| compound | case | method | remark | result |
|---|---|---|---|---|
| initially unpassivated, dimerized silicon (100) in the buckled p(2×2) structure, after adsorbing 13.5 iodine atoms per nm² | reaction HI(g) → I(surface) + 1/2 H2(g), lateral cell area of 1.18 nm² | HSE06//r2SCAN+rVV10 | r2SCAN+rVV10 missed its lab check on metals; a rebuilt layer, which a real surface needn't reach | mean ΔE_rxn from zero up to this coverage -0.70 eV |
| I/Al(100) with 12.6 I atoms nm⁻² adsorbed on the originally clean surface | reaction I(g) → I(surface), lateral cell area of 1.27 nm² | RPBE//r2SCAN+rVV10 | r2SCAN+rVV10 missed its lab check; a lower structure may exist; a rebuilt layer, which a real surface needn't reach | mean ΔE_rxn from zero up to this coverage -1.74 eV |
| diamond(100)-(2×1), with one H on each dimer atom, after replacing 15.8 H per nm² by F | reaction H(surface) + 1/2 F2(g) → F(surface) + 1/2 H2(g), 1.01 nm² cell | rev-vdW-DF2//r2SCAN+rVV10 | r2SCAN+rVV10 missed its lab check on metals | mean ΔE_rxn from zero up to this coverage -1.70 eV |
| initially unpassivated, dimerized germanium (100) in the buckled p(2×2) structure, after adsorbing 6.3 iodine atoms per nm² | reaction HI(g) → I(surface) + 1/2 H2(g), lateral cell area of 1.28 nm² | rev-vdW-DF2//r2SCAN+rVV10 | r2SCAN+rVV10 missed its lab check on metals | mean ΔE_rxn from zero up to this coverage -1.36 eV |
| H/Au(100) with 11.9 H atoms nm⁻² adsorbed on the originally clean surface | reaction H(g) → H(surface), lateral cell area of 1.34 nm² | RPBE//r2SCAN+rVV10 | r2SCAN+rVV10 missed its lab check | mean ΔE_rxn from zero up to this coverage -1.98 eV |
| rearranged form of bare C54-TiSi2(001), after adsorbing 5.1 I per nm² | reaction HI(g) → I(surface) + 1/2 H2(g), 1.57 nm² cell | RPBE//r2SCAN+rVV10 | not checked against measurements; a rebuilt layer, which a real surface needn't reach | mean ΔE_rxn from zero up to this coverage -1.47 eV |
| rearranged form of amorphous SiO2 with free OH, after adsorbing 0.7 HF per nm² | reaction HF(g) → HF(surface, split or whole), 1.45 nm² cell | RPBE//r2SCAN+rVV10 | not checked against measurements; a rebuilt layer, which a real surface needn't reach; its edge-sharing tetrahedra may be unusually reactive; one patch of a glass that a learned potential made | mean ΔE_rxn from zero up to this coverage -2.15 eV |
| H/Ru(10-10) with 4.4 H atoms nm⁻² adsorbed on the originally clean surface | reaction 1/2 H2(g) → H(surface), lateral cell area of 0.92 nm² | r2SCAN+rVV10 | this method missed its lab check; its electronic state is in doubt; r2SCAN+rVV10's magnetism here may be an artefact | mean ΔE_rxn from zero up to this coverage -0.64 eV; avg. reaction energy, initial coverage 2.2 nm⁻², final coverage as stated -0.64 eV |